Simulation summary

| crystal | case | method | remark | core-level Ru 3d5/2 binding-energy shift (relative to the substrate's own line) [eV] | initial-state part of the Ru 3d5/2 shift (relative to the substrate's own line) [eV] | final-state (screening) part of the Ru 3d5/2 shift (relative to the substrate's own line) [eV] |
|---|---|---|---|---|---|---|
| clean RuAl(110) slab | surface Ru atom (bonded to 6 Al and 4 Ru, and to 2 Cl of the adsorbate; 0.2 Å above the adsorbate-free surface's top heavy atom) beside reacted NbCl5 (split into Cl3Nb (on Al and Ru) and 2 × Cl (on Al and Ru)), coverage = 1.00/nm2 | r²SCAN ΔSCF on r²SCAN+rVV10 geometries | its lab check passed, but had no case like this; other products may be lower | 0.17 | 0.36 | -0.19 |